Crystal, Space group, Theory, Result, expt.
MnCmOTe2, C2/m, r2SCAN, net moment 4.12 μB per formula unit; magnetisation 0.42 T; spin polarisation at Fermi level 68 %, -
tin(IV) oxide, Pbcn, r2SCAN, mean electron effective mass 0.22 m_e, SnO2 (P42/mnm): electron mass 0.3 m_e (density-of-states)
Sr2BiAlS5, Cmc21, r2SCAN, mean electron effective mass 0.69 m_e, -
Ra(BF4)2, C2/m, r2SCAN, electron density of states mass 0.58 m_e; effective density of conduction states at 300 K 1.1e+19 per cm³; distance to the next conduction band 1.07 eV; hole mass 17 m_e; hole density of states mass 17 m_e; effective density of valence states at 300 K 1.8e+21 per cm³, -
LiOsF6, R-3, r2SCAN shifted to the HSE06 gap, refractive index at long wavelengths 1.62; electronic permittivity 2.64; refractive index at 589 nm 1.65; birefringence at long wavelengths 0.006; birefringence at 589 nm 0.008; Abbe number 35, -
CsPrTiS4, P21/m, r2SCAN+rVV10, distance to the next valence band 0.00 eV, -
C15H16N2O6, P21, r2SCAN with spin–orbit coupling, valence spin splitting 0.00 meV; conduction spin splitting 0.00 meV, -
CaAg4Ga2, P42/mnm, r2SCAN, field gradient Vzz (Ca) -0.13 ×10²¹ V/m²; field gradient's asymmetry (Ca) 0.94; quadrupole coupling size (Ca) 0.126 MHz; highest NQR line (Ca) 0.024 MHz; field gradient Vzz (Ag) -2.60 ×10²¹ V/m²; field gradient's asymmetry (Ag) 0.00, -
CaZnSi3O8, P-1, r2SCAN, electron mass (at 9° from c) 0.47 m_e; electron mass (at 14° from the normal to the bc plane) 0.51 m_e; electron mass (at 26° from [11−1]) 0.52 m_e, -
LaUPu2O8, Pmmm, r2SCAN, nearest neighbours (U–O) 2.18 Å; nearest neighbours (Pu–O) 2.29 Å; nearest neighbours (La–O) 2.45 Å, -
MnNiGe, P-62m, r2SCAN, volume 13.2 Å³/atom, -
BiMnWO6, Cc, r2SCAN+U, bulk over shear modulus 1.58; longitudinal sound speed 4.42 km/s; transverse sound speed 2.59 km/s; mean sound speed 2.87 km/s; Debye temperature 363 K; minimum lattice thermal conductivity 0.96 W/(m K), -
Y8BTe3Se3, R-3m, r2SCAN+rVV10, states at the Fermi level 0.53 per eV per atom, -
PtTi3Te6, R-3, r2SCAN, shear modulus 28.5 GPa; Young's modulus 72.8 GPa; Poisson ratio 0.28; density 7.31 g/cm³; hydrostatic bulk modulus 54.6 GPa; universal anisotropy index 0.34, -
RbCu2SnCl8, P-1, r2SCAN+rVV10, formation energy -1.21 eV/atom, -
NiRh2Ir, P4mm, r2SCAN, wavelength (dip in reflectance) 390 nm; reflectance (dip in reflectance) 69 %, -
SrIrSn2Ge, I4mm, r2SCAN, nearest neighbours (Ir–Ge) 2.36 Å; nearest neighbours (Ir–Sn) 2.64 Å; nearest neighbours (Sr–Ge) 3.43 Å, -
Mg3Te2Se, Cc, GW (G0W0 from r2SCAN), theoretical least direct gap 4.05 eV; quasiparticle weight at valence top 0.79; quasiparticle weight at conduction bottom 0.82; theoretical band gap with spin-orbit coupling 3.85 eV; theoretical least direct gap with spin-orbit coupling 3.85 eV, -
ZrIrSi2, Cmcm, r2SCAN, formation energy -0.85 eV/atom, -
Y3Ru2Ge7, Cmmm, r2SCAN, mean Bader charge (Y) 1.70 e; mean Bader charge (Ru) -0.95 e; mean Bader charge (Ge) -0.46 e, -
CaRhIr2Ga4, R-3m, r2SCAN, interband ε2 (0.5 eV) 51; interband ε2 (0.75 eV) 34; interband ε2 (1 eV) 25; interband ε2 (1.25 eV) 21; interband ε2 (1.5 eV) 20; interband ε2 (2 eV) 22, -
Y6AgIn3, P21/m, r2SCAN, nearest neighbours (Y–Ag) 2.94 Å; nearest neighbours (Y–In) 3.07 Å, -
Sr5PdP, P21/m, r2SCAN+rVV10, elastic constant (C46) -2.4 GPa, -
SrGa4Se7, Pmn21, r2SCAN+rVV10, hole mass (along b) 0.51 m_e; hole mass (along c) 3.0 m_e; hole mass (along a) 4.6 m_e, -